r2SCAN+U run on monoclinic V4OF11 in C2, no. 5 finished: electron mass parallel to the a-axis = 2.8 m0, electron mass parallel to the b-axis = 17 m0